{"formula": "CsCl-type SrO", "expt.": "SrO (rock salt, Fm-3m): bulk modulus = 86.16 GPa (single crystal, 298 K, isothermal, ultrasonic pulse)", "xc": "r2SCAN meta-GGA", "gap slope with pressure [meV/GPa]": 1.5, "computed gap slope with log volume [eV]": -0.16, "computed least direct gap slope with log volume [eV]": 0.50, "hydrostatic bulk modulus [GPa]": 102}
{"formula": "SrCu2SiSe4", "sg": "I222", "xc": "r2SCAN meta-GGA", "gap slope with pressure [meV/GPa]": -132, "computed gap slope with log volume [eV]": 4.07, "computed least direct gap slope with log volume [eV]": 4.07, "hydrostatic bulk modulus [GPa]": 30.8}
{"formula": "MgP4", "sg": "P21/c", "xc": "r2SCAN meta-GGA", "gap slope with pressure [meV/GPa]": -44.6, "computed gap slope with log volume [eV]": 2.80, "computed least direct gap slope with log volume [eV]": 3.12, "hydrostatic bulk modulus [GPa]": 62.9}
{"formula": "SrTiF6", "sg": "Fm-3m", "xc": "r2SCAN meta-GGA", "gap slope with pressure [meV/GPa]": 43.6, "computed gap slope with log volume [eV]": -2.33, "computed least direct gap slope with log volume [eV]": -2.33, "hydrostatic bulk modulus [GPa]": 53.5}
{"formula": "NH4NaPO3F·H2O", "sg": "Pc", "xc": "r²SCAN+rVV10", "gap slope with pressure [meV/GPa]": 130, "computed gap slope with log volume [eV]": -4.65, "computed least direct gap slope with log volume [eV]": -4.65, "hydrostatic bulk modulus [GPa]": 35.8}
{"formula": "6H-perovskite Ba3CeRu2O9", "xc": "r2SCAN meta-GGA", "gap slope with pressure [meV/GPa]": -10.0, "computed gap slope with log volume [eV]": 1.26, "computed least direct gap slope with log volume [eV]": 1.05, "log moment slope with log volume": 2.27, "hydrostatic bulk modulus [GPa]": 126}
{"formula": "ErCuS2", "sg": "Pnma", "xc": "r2SCAN meta-GGA", "remark": "4f levels left out", "gap slope with pressure [meV/GPa]": -17.3, "computed gap slope with log volume [eV]": 1.39, "computed least direct gap slope with log volume [eV]": 0.58, "hydrostatic bulk modulus [GPa]": 80.3}
{"formula": "K2C4O2S2·2H2O", "sg": "P21/c", "xc": "r²SCAN+rVV10", "gap slope with pressure [meV/GPa]": -223, "computed gap slope with log volume [eV]": 3.85, "computed least direct gap slope with log volume [eV]": 3.85, "hydrostatic bulk modulus [GPa]": 17.2}
{"formula": "Cu2MgS2", "sg": "P-3m1", "xc": "r2SCAN meta-GGA", "gap slope with pressure [meV/GPa]": 49.8, "computed gap slope with log volume [eV]": -4.53, "hydrostatic bulk modulus [GPa]": 90.9}
{"formula": "La3AlVS7", "sg": "P6_3", "xc": "r2SCAN meta-GGA", "gap slope with pressure [meV/GPa]": 21.9, "computed gap slope with log volume [eV]": -1.28, "computed least direct gap slope with log volume [eV]": -1.32, "log moment slope with log volume": 0.18, "hydrostatic bulk modulus [GPa]": 58.4}
{"formula": "SrTcO3", "sg": "Pnma", "xc": "r2SCAN meta-GGA", "gap slope with pressure [meV/GPa]": 4.2, "computed gap slope with log volume [eV]": -0.78, "computed least direct gap slope with log volume [eV]": -0.70, "log moment slope with log volume": 0.50, "hydrostatic bulk modulus [GPa]": 188}
{"formula": "CrTiVO6", "sg": "P4_2nm", "xc": "r²SCAN+U", "gap slope with pressure [meV/GPa]": -15.0, "computed gap slope with log volume [eV]": 3.33, "log moment slope with log volume": 0.24, "hydrostatic bulk modulus [GPa]": 222}